Computed values

When one impact of a neutral 8 eV He atom on clean W(100) (incident along the normal, on a line that passes 1.21 Å from W at the top and 1.58 Å from W at the top, slab at 0 K, at the moment of the greatest force on the projectile) is calculated with r²SCAN+rVV10 on r²SCAN geometries (remark: not checked against measurements; one trajectory, not a mean), the potential energy change ΔE_pot from the resting slab and far-off projectile is 7.20 eV.

We ran r²SCAN+rVV10 on r²SCAN geometries on one impact of a neutral 14 eV Ar atom on (0001) facet of a graphite crystal (incident at 60° from the normal, on a line that passes 1.42 Å from C at the top and 1.17 Å from C at the top, slab at 0 K, at the moment of the greatest force on the projectile) (remark: not checked against measurements; one trajectory, not a mean) and found that its potential energy change ΔE_pot from the resting slab and far-off projectile is 2.86 eV.

We ran r2SCAN meta-GGA on one impact of a neutral 25 eV Ar atom on initially bare Si(100), with buckled dimers (p(2×2)), after adding 10.2 Cl per nm² (incident along the normal, aimed at a point 0.1 Å from the highest atom, which is Cl, on a line that passes 0.10 Å from Cl 1.0 Å above the top and 1.68 Å from Si at the top, slab at 0 K, at the moment of the greatest force on the projectile) (remark: not checked against measurements; one trajectory, not a mean) and found that its potential energy change ΔE_pot from the resting slab and far-off projectile is 12.60 eV.

We ran RPBE on r²SCAN geometries on one impact of a neutral 15 eV Ar atom on monoclinic HfO2(-111) after fluorination to a coverage of 18.3 F/nm² (incident along the normal, aimed at a point 0.1 Å from the highest Hf atom, on a line that passes 0.54 Å from F 1.8 Å above the top and 0.10 Å from Hf at the top, slab at 0 K, at the moment of the greatest force on the projectile) (remark: not checked against measurements; one trajectory, not a mean) and found that its potential energy change ΔE_pot from the resting slab and far-off projectile is 5.81 eV.

We ran r²SCAN+rVV10 on r²SCAN geometries on one impact of a neutral 14.3 eV Xe atom on clean Pt(111) (incident at 45° from the normal, on a line that passes 0.94 Å from Pt at the top and 1.90 Å from Pt at the top, slab at 0 K, at the moment of the greatest force on the projectile) (remark: not checked against measurements; one trajectory, not a mean) and found that its potential energy change ΔE_pot from the resting slab and far-off projectile is 4.75 eV.

We ran PBEsol on r²SCAN geometries on one impact of a neutral 25 eV Ar atom on rearranged form of amorphous Si3N4 with F and NH (incident along the normal, on a line that passes 0.33 Å from H 1.0 Å below the top and 0.78 Å from N 1.8 Å below the top, slab at 0 K, at the moment of the greatest force on the projectile) (remark: not checked against measurements; one trajectory, not a mean; a learned potential made the glass) and found that its potential energy change ΔE_pot from the resting slab and far-off projectile is 7.47 eV.

We ran r²SCAN+rVV10 on r²SCAN geometries on one impact of a neutral 15 eV Ar atom on rearranged form of amorphous SiO2 with F (incident along the normal, on a line that passes 0.56 Å from F 1.4 Å below the top and 0.92 Å from Si 2.3 Å below the top, slab at 0 K, at the moment of the greatest force on the projectile) (remark: not checked against measurements; one trajectory, not a mean; a learned potential made the glass) and found that its potential energy change ΔE_pot from the resting slab and far-off projectile is 5.32 eV.